Crystal & Symmetry & Case & experiment & Method & Result \\
\hline
potassium sodium sulfide (KNaS) & P4/nmm & - & - & revPBE0 & calculated min. direct gap 4.245 eV; isotropic shear modulus μ (Hill approximation) 12.41 GPa; VRH-averaged elastic modulus E 31.31 GPa; Poisson's ratio from the Hill-averaged bulk and shear moduli 0.261; polycrystalline longitudinal sound velocity 4.635 km/s; polycrystalline transverse sound velocity 2.636 km/s \\
ferroelectric LiNbO$_3$ & - & +2% biaxial strain in the (0001) plane, other dimensions held & unstrained LiNbO3 (R3c): electronic permittivity 4.5 (single crystal, at 1060 nm, square of refractive index at 1.06 um), size of the birefringence 0.09 (single crystal, at 589 nm); unstrained LiNbO3 (trigonal, R3c): refractive index 2.286 (at 633 nm) & DFT-PBEsol & lowest ω$_{opt}$(Γ) (< 0 if imaginary) 138.0 cm⁻¹; direction-averaged optical dielectric constant 5.354; long-wavelength index of refraction (isotropic average) 2.314; n$_e$ − n$_o$ -0.069 \\
barium calcium titanium oxide (BaCaTi$_2$O$_6$) & R3 & - & - & DFT-r2SCAN & cell volume per atom 13.1 Å³ per atom \\
Ba-La compound Ba$_3$La & Pm$\bar{3}$m & - & - & DFT (LDA) & cell volume per atom 44.5 Å³ per atom \\